aminated (001) surface of monoclinic HfO2 with 3.8 bridging NH2 and 3.8 bridging OH groups per nm², surface Hf atom (bonded to 5 O and N, and to O of the adsorbate; 1.2 Å below the adsorbate-free surface's top heavy atom) beside intact adsorbed MeOH, coverage 0.95 per nm²
functional: PBEsol ΔSCF on r²SCAN+rVV10 geometries
remark: its lab check passed, but had no case like this; the surface is metastable, as it has a lower form; less sure for a transition metal in a compound
Hf 4f7/2 chemical shift referenced to the substrate's own Hf 4f7/2 line: -0.13 eV